First-principles data

| Compound | Space group | System | Method | Remark | Result |
|---|---|---|---|---|---|
| Mo5CrGe2 | P-4m2 | - | PBEsol | - | density of states N(E) averaged over approximately E_F ± 0.4 eV 0.563 states/eV per atom; formation energy referenced to the Pm-3n phases of Cr3Ge and Mo3Ge 30.27 meV/atom |
| rhombohedral bismuth | - | - | MVS | doubtful | density of states N(E) averaged over approximately E_F ± 0.4 eV 0.086 states/eV per atom |
| GaSrN(100) surface | P4/nmm | slab thickness = 3.8 Å | PBEsol | - | surface energy γ 0.77 J/m^2 |
| SrMg2As2 | P-3m1 | (11-20) surface, 8.8 Å film | HISS | doubtful: it includes the strain energy of another functional's geometry | surface energy γ 0.85 J/m^2 |
| NiY6Br10 | P-1 | - | HSE06 | - | lattice parameter a 7.301 Å; unit-cell parameter b 9.094 Å; c lattice constant 9.135 Å; crystal density 4.219 g cm⁻³; mean distance to the closest neighbouring atom 2.781 Å; shortest interatomic distance 2.600 Å |
| CuAu3Ag2Zn8 | Pm | - | WC | doubtful: it includes the strain energy of another functional's geometry | formation energy referenced to the R-3m phases of Au2AgZn4 and Cu2AgZn4 19.05 meV/atom |
| Bi2MgBa2(110) surface | Cmc21 | slab thickness = 19.2 Å | HSE06 | - | EA 2.09 eV |
| Rh3Sc2Y | P4/mmm | Ir_Rh (13-fold site), 1/12 substitution | PBEsol | - | ΔE_sub -0.01 eV |